DFT results

Ag₂Li₂MoO₄ (C2/m) | GGA-PBEsol | density of states within about 0.2 eV of the Fermi level: 0.119 states/eV per atom
CaMg₂Hf₉C₃ (P-3m1) | GGA-PBEsol | density of states within about 0.4 eV of the Fermi level: 0.681 states/eV per atom